| crystal | space group | functional | result |
|---|---|---|---|
| hexagonal Na2Ni3As3 | P-6m2, no. 187 | r²SCAN+rVV10 | enthalpy of formation -0.35 eV/atom |
| tetragonal BaY2Bi4Te2 | P4mm, no. 99 | rev-vdW-DF2 | mean atomic volume 33.0 Å^3/atom |